Computed values

gaseous Ge(OH)(dmamp) (name: (1-dimethylamino-2-methyl-2-propoxo)(hydroxo)germanium) was studied in ωB97M-V//ωB97X-D3(BJ) (remark: the ion is at best metastable), where its Ge 4p share of the extra electron's orbital in the rearranged anion equals 85 %, its O 2p share of the extra electron's orbital in the rearranged anion equals 10 %, its share of the extra electron's orbital in the rearranged anion that lies outside the free atoms' occupied shells equals 5 % and its root-mean-square radius of the extra electron's orbital in the rearranged anion equals 2.2 Å.